Computed values

Al5Ni2Y (I4/mmm); r2SCAN; reflectance (λ = 450 nm): 49 %; reflectance (λ = 550 nm): 46 %; reflectance (λ = 633 nm): 49 %; reflectance (λ = 650 nm): 49 %
Cu4SrAsP2 (P4/mmm); r2SCAN; bare intraband plasma frequency ħω_p: 4.07 eV; smallest principal value of unscreened ħω_p: 3.94 eV; lowest bulk plasmon energy: 15.93 eV; solar absorptivity of the opaque material: 56 %; T_vis of a 10 nm film: 40 %; hyperbolic bandwidth: 0.00 eV
Cu2CoGeS4 (copper cobalt germanium sulfide) (I-42m); r2SCAN; electron occupation of the 4p subshell per germanium atom: 2.2; electron occupation of the 3p subshell per sulfur atom: 4.8; S 3p-band center vs. VBM (occupied states): -4.34 eV
Sn3GaSr2 (Pmm2); r2SCAN; computed band gap with SOC: 0.00 eV
MnBiBa2O6 (Fm-3m); r2SCAN+U; Ba-5d N(E_F) per eV per Ba atom: 0.001; Bi-6s N(E_F) per eV per Bi atom: 0.14; Bi-6p N(E_F) per eV per Bi atom: 0.015; Mn-3d N(E_F) per eV per Mn atom: 0.21; O-2p N(E_F) per eV per O atom: 0.068
C14H12BBrN2O2 (C2/m); r2SCAN+rVV10; main component V_zz of the EFG tensor at Br: 71.9 ×10²¹ V/m²; EFG asymmetry parameter η at the Br site: 0.07; magnitude of the Br quadrupole coupling constant: 537 MHz; highest NQR transition frequency for Br: 269 MHz
NiCsAsF6 (C2); r2SCAN+U; electron mass parallel to the b-axis: 10 m₀; electron effective mass at 2° from the normal to the bc plane: 19 m₀
AlRu5W2B2 (P4/mbm); r2SCAN; density of states at the Fermi energy: 0.21 per eV per atom
Y2RhIr3P4 (P-4m2); r2SCAN; electron occupation of the 3p subshell per phosphorus atom: 3.5; barycentre of the filled part of the P 3p band referenced to the Fermi energy: -5.39 eV
GaCu6Sc12 (Im-3); r2SCAN; C_abs/V of a small sphere in water (400–700 nm): 24 μm²/μm³; C_abs/V of a small sphere in water (700–1350 nm): 4.9 μm²/μm³
Ca2Pt4AgSn3 (P-4m2); r2SCAN (remark: elastically unstable); stiffness matrix element C11: 97.1 GPa; stiffness matrix element C12: 74.2 GPa; stiffness matrix element C13: 110 GPa; stiffness matrix element C33: 153 GPa; stiffness matrix element C44: 23.4 GPa; stiffness matrix element C66: -5.1 GPa
PtFe2O6 (Pnnm); HSE06; largest magnitude of the magnetisation integrated over one Fe-centred atomic sphere: 3.57 Bohr magnetons
Pu2Ba5O12 (P-1); r2SCAN; electron effective mass m*: 48.00 m₀
IrRhV (Cmcm); r2SCAN; ε_2 at 3 eV excluding the intraband (Drude) term: 32; ε_2 at 5 eV excluding the intraband (Drude) term: 9.0
ordered Rb0.5Li0.5PuBr4 (P2/m); r2SCAN+rVV10; electron effective mass m*: 7.50 m₀
Au2F (C2); r2SCAN; C_abs/V of a small sphere in water (400–700 nm): 25 μm²/μm³; C_abs/V of a small sphere in water (700–1350 nm): 8.6 μm²/μm³
Au4Ir3NiLa8 (R-3m); r2SCAN; ε_2 at 0.5 eV excluding the intraband (Drude) term: 49; ε_2 at 0.75 eV excluding the intraband (Drude) term: 20; ε_2 at 1 eV excluding the intraband (Drude) term: 22; ε_2 at 1.25 eV excluding the intraband (Drude) term: 28; ε_2 at 1.5 eV excluding the intraband (Drude) term: 32; ε_2 at 2 eV excluding the intraband (Drude) term: 14
PaTm3Tl3S8 (R-3m); r2SCAN+rVV10; hole mass parallel to the c-axis: 20 m₀
SnAu2 (Pnma); r2SCAN; shortest Au–Sn bond length: 2.79 Å; shortest Au–Au distance: 2.84 Å
Th2TlK3Se6 (C2/m); r2SCAN+rVV10; ⟨V_Bader⟩(K): 22.1 Å3; ⟨V_Bader⟩(Tl): 31.7 Å3; ⟨V_Bader⟩(Th): 22.7 Å3; ⟨V_Bader⟩(Se): 39.9 Å3
BiHF10B2 (P21/m); HSE06; computed energy band gap: 7.7 eV
BiNi2InO6 (R3); r2SCAN+U; B/G: 2.22; speed of longitudinal sound waves: 5.86 km/s; transverse sound velocity: 3.11 km/s; mean sound speed: 3.48 km/s; Θ_D: 457 K; lower limit of lattice thermal conductivity: 1.3 W m⁻¹ K⁻¹
GaSc4SiO (Cmcm); r2SCAN; stiffness matrix element C11: 208 GPa; stiffness matrix element C12: 54.8 GPa; stiffness matrix element C13: 55.0 GPa; stiffness matrix element C22: 158 GPa; stiffness matrix element C23: 55.1 GPa; stiffness matrix element C33: 207 GPa
Li4GeRuO6 (C2); r2SCAN; electron effective mass at 3° from the normal to the bc plane: 2.1 m₀; electron mass parallel to the b-axis: 4.7 m₀; electron effective mass at 3° from the c axis: 6.0 m₀
Al2CuIr2CoZr2 (P-4m2); r2SCAN; ΔH_f: -0.8 eV atom⁻¹
Bi2Y3As (I4/mmm); r2SCAN+rVV10; bare intraband plasma frequency ħω_p: 1.89 eV; lowest bulk plasmon energy: 15.27 eV; solar absorptivity of the opaque material: 60 %; T_vis of a 10 nm film: 35 %; hyperbolic bandwidth: 0.00 eV; mean imaginary part of the interband dielectric function from 800 to 2500 nm: 9.3
NiPd2Cu3 (P-1); r2SCAN; ΔH_f: 0.0 eV atom⁻¹
AlFe5Si4 (P4/mmm); r2SCAN; electron occupation of the 3d subshell per iron atom: 7.2; barycentre of the filled part of the Fe 3d band referenced to the Fermi energy: -1.92 eV; electron occupation of the 3p subshell per aluminum atom: 2.3; barycentre of the filled part of the Al 3p band referenced to the Fermi energy: -4.35 eV; electron occupation of the 3p subshell per silicon atom: 2.8; barycentre of the filled part of the Si 3p band referenced to the Fermi energy: -5.51 eV
CuAsO4 (C2/m); r2SCAN+rVV10; G: 46.7 GPa; Young's modulus E: 118 GPa; Poisson ratio (ν): 0.26; density ρ: 5.36 g/cm^3; B: 48.3 GPa; universal anisotropy index A^U: 41
UK3Rb2S6 (C2/m); r2SCAN+rVV10; magnetic moment at the U site: -0.20 Bohr magnetons
MoLaSr2O6 (C2/m); r2SCAN+U; electron occupation of the 5d subshell per lanthanum atom: 1.3; La 5d-band center vs. VBM (occupied states): -3.72 eV; electron occupation of the 4f subshell per lanthanum atom: 0.3; La 4f-band center vs. VBM (occupied states): -2.68 eV; electron occupation of the 4d subshell per molybdenum atom: 3.5; Mo 4d-band center vs. VBM (occupied states): -4.65 eV
Rh5MgCa2B2 (P4/mbm); r2SCAN; bare intraband plasma frequency ħω_p: 4.38 eV; smallest principal value of unscreened ħω_p: 3.29 eV; lowest bulk plasmon energy: 12.65 eV; plasmonic figure of merit −ε′/ε″ at 633 nm: 0.11; solar absorptivity of the opaque material: 41 %; T_vis of a 10 nm film: 32 %